DFT results

Ge2SbGaTe5 [No. 156], P3m1 ordered phase, 30% dissimilar pairs; GGA-PBE; theoretical electronic band gap 0.00 eV
Al3As2Sb [No. 156]; PBE0@PBE; theoretical electronic band gap 1.72 eV
ordered Sn0.5Si0.5O2 [No. 65]; GGA-PBE; ⟨ε_∞⟩ 4.040
YScTa2O8 [P2], -0.8% biaxial strain in the (001) plane; AM05; average volume per atom 11.9 Å^3/atom
GaSbBN3 [No. 156]; PET-OMAD-S (machine-learned potential); elastic tensor component C11 275.0 GPa; elastic tensor component C12 178.4 GPa; elastic tensor component C13 56.89 GPa; elastic tensor component C33 307.1 GPa; elastic tensor component C44 -132.6 GPa
LuTiNi11 [No. 44]; GGA-PBE; magnetic moment per atom 0.13 μB per atom
cubic niobium(IV) carbide, at 4.5 GPa; optB88-vdW; N(E) within ~0.2 eV of E_F 0.375 states/eV per atom; mean Fermi speed 7.892 10⁵ m/s
Fe2Co3Ag3 [No. 99]; r²SCAN+rVV10; magnetic moment per atom 1.42 μB per atom